| Compound | Space group | System | Method | Remark | Result |
|---|---|---|---|---|---|
| hexagonal Y3FeGa3Sn2 | P-62m | - | r2SCAN + spin-orbit coupling | - | orbital magnetic moment of yttrium with spins along c -0.005 μ_B; orbital magnetic moment of iron with spins along the b axis 0.049 μ_B |
| orthorhombic AgNiSnS4 | Imma | - | r2SCAN + spin-orbit coupling | - | orbital magnetic moment of silver with spins along c 0.007 μ_B; orbital magnetic moment of nickel with spins along c 0.058 μ_B |
| monoclinic La3AgO6 | P2/m | O self-interstitial, in equilibrium with the phases into which the crystal would decompose | r2SCAN with HSE06 band edges | - | defect formation energy at the valence band maximum (q = +2) -0.23 eV; defect formation energy at the valence band maximum (q = +1) 0.62 eV |
| monoclinic Ba6RhAg2Au | P2_1/c | recoil-free γ-ray resonance absorption by gold-197 | r2SCAN | - | Mössbauer quadrupole splitting of gold 0.59 mm/s; principal EFG component V_zz at the Au site 4.92 ×10²¹ V/m²; Au quadrupolar asymmetry parameter η_Q 0.91 |
| monoclinic CaY2Te4 | P2/m | - | r2SCAN + spin-orbit coupling | The undoped crystal's own electrons and holes change the coefficient by 10 μV/K or more up to 10¹⁹ per cm³ at 900 K, and the second set's often at heavier doping and lower temperature too. Those values hang on the gap, and on giving electrons and holes the same relaxation time. r2SCAN usually makes a gap too narrow. HSE06 gives these bands a gap of 0.90 eV | Seebeck coefficient at zero doping and T = 300 K -75 μV K⁻¹ |
| PbTeO3 | P41 | - | r2SCAN | - | electron polaron effective mass 1.5 m_e |
| orthorhombic LiGd4AuO8 | Cmmm | recoil-free γ-ray resonance absorption by gold-197 | r2SCAN | - | Mössbauer quadrupole splitting of gold 2.89 mm/s; principal EFG component V_zz at the Au site 27.2 ×10²¹ V/m²; Au quadrupolar asymmetry parameter η_Q 0.00 |
| rhombohedral MgAl2Se4 | R-3m | - | HSE06 + spin-orbit coupling | - | Seebeck coefficient S_a of the undoped material at 900 K -856 μV K⁻¹; undoped thermopower at 900 K with ∇T along c -1173 μV K⁻¹ |